First-principles data

Compound  Symmetry  Theory  Drude plasma energy ħΩ_p [eV]  Fermi-surface rms average of v$_F$ [×10⁵ m/s]  ρ·λ [×10⁻¹⁶ Ω m²]  Minimum plasma energy ħω_p [eV]  Largest principal value of ω$_p$ [eV]  Product of bulk resistivity and mean free path (ρ$_{0λ}$) along the optimal axis [×10⁻¹⁶ Ω m²]
Cu$_2$CoSe$_4$  C2/m, No. 12  r2SCAN meta-GGA  3.58  4.39  17.5  2.90  4.08  13.9
NbSeS  P$\bar{6}$m2, No. 187  r2SCAN+rVV10  1.78  2.16  42.4  1.48  1.91  35.9
Ca$_2$Ir$_3$CuGe$_4$  P$\bar{4}$m2, No. 115  r2SCAN meta-GGA  4.14  4.74  14.5  2.74  4.69  11.6
Y$_3$Pd$_8$Ag  R3m, No. 160  r2SCAN meta-GGA  3.29  3.85  18.4  3.04  3.41  17.5
La$_4$Zn$_3$In$_5$  Pm, No. 6  r2SCAN meta-GGA  2.00  2.86  39.5  1.47  2.31  32.1
Rh$_3$In$_4$  R$\bar{3}$m, No. 166  r2SCAN meta-GGA  4.97  6.10  12.7  4.00  5.39  10.5
La$_2$CuZn$_3$Ge$_4$  P$\bar{4}$m2, No. 115  r2SCAN meta-GGA  4.77  8.94  22.5  1.67  5.72  16.1
V$_4$InAl  P4/mmm, No. 123  r2SCAN meta-GGA  2.92  2.09  12.8  0.90  3.51  8.89
NbFePd6  P4/mmm  r2SCAN meta-GGA  2.10  2.77  34.8  2.07  2.16  29.7
Pd7InGe2  I4/mmm  r2SCAN meta-GGA  4.75  6.72  15.8  4.49  5.24  12.6
BaRuSn$_3$  I4mm, No. 107  r2SCAN meta-GGA  3.20  3.56  19.2  2.99  3.59  17.5
Y$_4$AlTe$_3$  Cmmm, No. 65  r2SCAN+rVV10  3.36  5.55  25.7  3.07  3.50  23.3